Computed values

At the LDA level, a two-dimensional crystal of S$_2$Se$_2$SnV (No. 6) (layer count 2) (remark: doubtful) shows an electron work function of 5.85 eV.